First-principles data

At the LAK + Landauer transport level, solute carbon at the asymmetric Σ75 (3 -4 0)/(2 -11 10) interface between two body-centred cubic molybdenum grains misoriented by 52.2° (lowest arrangement found, 5.37 solute atoms per nm²) (remark: the same calculation in r2SCAN missed its lab check on pure metals' clean boundaries) shows a specific resistance added to the clean boundary's of 0.252 fΩ m², a specific resistance of 1.25 fΩ m², a mean electron reflection probability (incident from the (3 -4 0) grain) of 59.0 %, a mean electron reflection probability (incident from the (2 -11 10) grain) of 58.4 % and a Landauer conductance per area of 0.4694 ×10¹⁵ S/m².